Computed values

Crystal	Symmetry	Functional	Remark	Result	observed
Pd2Si	P-62m	DFT (PBEsol)	not checked against measurements	λ_ep 0.309; transport electron-phonon coupling constant λ_tr along a 0.326; λ_tr,c 0.374; ω_log 10.1 meV	-
PdCd	P4/mmm	r2SCAN + SOC	not checked against measurements	λ_ep 0.143; transport electron-phonon coupling constant λ_tr along a 0.154; λ_tr,c 0.147; ω_log 11.4 meV	-
Cd3In	Pm-3m	DFT (PBEsol)	not checked against measurements; the lattice has imaginary phonons at 295 K in one or more functionals	λ_ep 0.629; λ_tr 0.608; ω_log 6.06 meV	-
YNi2Ge2	I4/mmm	r2SCAN + SOC	not checked against measurements	λ_ep 0.448; transport electron-phonon coupling constant λ_tr along a 0.537; λ_tr,c 0.418; ω_log 12.8 meV	-
L12 HfRh3	-	DFT (PBEsol)	not checked against measurements	λ_ep 0.378; λ_tr 0.380; ω_log 18.3 meV	-
hcp Pb	P6_3/mmc	DFT (PBEsol)	not checked against measurements; the phonons aren't converged; the lattice has imaginary phonons at 295 K in one or more functionals	λ_ep 1.19; transport electron-phonon coupling constant λ_tr along a 1.03; λ_tr,c 0.999; ω_log 5.13 meV	Pb (Fm-3m): electron–phonon coupling constant 1.55 (approximate)
Ni2ZrAl	Fm-3m	RPBE	not checked against measurements; the lattice has imaginary phonons at 295 K in one or more functionals	λ_ep 1.05; λ_tr 1.03; ω_log 6.70 meV	-
MnP-type PdSi	-	DFT (PBEsol)	not checked against measurements	λ_ep 0.335; transport electron-phonon coupling constant λ_tr along a 0.386; transport e-ph coupling strength in the b direction, λ_tr,b 0.410; λ_tr,c 0.329; ω_log 16.8 meV	-
β-brass (CuZn)	Pm-3m	RPBE	not checked against measurements	λ_ep 0.358; λ_tr 0.392; ω_log 10.2 meV	-
L10 TiAl	-	r2SCAN meta-GGA	not checked against measurements	λ_ep 0.379; transport electron-phonon coupling constant λ_tr along a 0.368; λ_tr,c 0.624; ω_log 22.8 meV	-
Ni3Sn	P63/mmc	DFT (PBEsol)	not checked against measurements	λ_ep 0.148; transport electron-phonon coupling constant λ_tr along a 0.156; λ_tr,c 0.155; ω_log 18.1 meV	-
LiIrIn2	Fm-3m	DFT (PBEsol)	not checked against measurements	λ_ep 0.381; λ_tr 0.368; ω_log 10.0 meV	-